Simulation summary

formula, system, method, remark, "ΔE_seg (bulk Cu substitutional reference, negative = exothermic segregation) [eV]"
Pd impurity in the Σ17 (410)/[001] symmetrical tilt grain boundary of fcc Cu, "solute swapped for a Cu atom 2.2 Å from the plane of the boundary, one per 0.79 nm² of boundary area", DFT-r2SCAN, this method missed its lab check, -0.08